DFT results

orthorhombic Rb5OIBr2 [No. 71] was studied in r²SCAN+rVV10, where its average Bader volume per Rb atom equals 29.3 Å3, its average Bader volume per O atom equals 19.8 Å3, its average Bader volume per I atom equals 63.8 Å3 and its average Bader volume per Br atom equals 47.8 Å3. Within r²SCAN, Ca3BN3 [P63/m] is found to have an average Bader volume per Ca atom of 13.3 Å3, an average Bader volume per B atom of 3.0 Å3 and an average Bader volume per N atom of 18.6 Å3. cubic BaLaMgNbO6 [No. 216] was studied in r²SCAN, where its average Bader volume per Ba atom equals 20.5 Å3, its average Bader volume per La atom equals 19.2 Å3, its average Bader volume per Mg atom equals 4.3 Å3, its average Bader volume per Nb atom equals 8.4 Å3 and its average Bader volume per O atom equals 13.0 Å3. Within r²SCAN+U+rVV10, tetragonal Tl2WCl6 [No. 139] is found to have an average Bader volume per Tl atom of 29.7 Å3, an average Bader volume per W atom of 12.7 Å3 and an average Bader volume per Cl atom of 27.2 Å3. Within r²SCAN+rVV10, tetragonal Fr2PbI2Cl2 [No. 139] is found to have an average Bader volume per Fr atom of 45.4 Å3, an average Bader volume per Pb atom of 23.9 Å3, an average Bader volume per I atom of 59.4 Å3 and an average Bader volume per Cl atom of 32.9 Å3. Within r²SCAN, Pd5In2Sb [I4/mmm] is found to have an average Bader volume per Pd atom of 17.1 Å3, an average Bader volume per In atom of 15.8 Å3 and an average Bader volume per Sb atom of 18.9 Å3. Within r²SCAN, Na2AlF5 [Cmcm] is found to have an average Bader volume per Na atom of 8.8 Å3, an average Bader volume per Al atom of 3.0 Å3 and an average Bader volume per F atom of 16.3 Å3. orthorhombic CoPdPt14 [No. 38] was studied in r²SCAN, where its average Bader volume per Co atom equals 10.1 Å3, its average Bader volume per Pd atom equals 13.8 Å3 and its average Bader volume per Pt atom equals 15.6 Å3. Within r²SCAN, monoclinic Fe5CoGe6 [No. 10] is found to have an average Bader volume per Fe atom of 11.2 Å3, an average Bader volume per Co atom of 11.5 Å3 and an average Bader volume per Ge atom of 17.7 Å3. monoclinic Pr2CoTiO6 [No. 14] was studied in r²SCAN+U, where its average Bader volume per Pr atom equals 16.4 Å3, its average Bader volume per Co atom equals 8.8 Å3, its average Bader volume per Ti atom equals 6.6 Å3 and its average Bader volume per O atom equals 12.4 Å3. tetragonal La2SbTe [No. 123] was studied in r²SCAN+rVV10, where its average Bader volume per La atom equals 24.6 Å3, its average Bader volume per Sb atom equals 44.9 Å3 and its average Bader volume per Te atom equals 42.7 Å3. Cs2MoC2O4S5 [Pna21] was studied in r²SCAN, where its average Bader volume per Cs atom equals 38.1 Å3, its average Bader volume per Mo atom equals 10.9 Å3, its average Bader volume per C atom equals 6.4 Å3, its average Bader volume per O atom equals 17.2 Å3 and its average Bader volume per S atom equals 29.9 Å3.